Q: What does r²SCAN give for half-Heusler ScNiSb in F-43m?
A: The average volume per atom is 18.7 A^3/atom.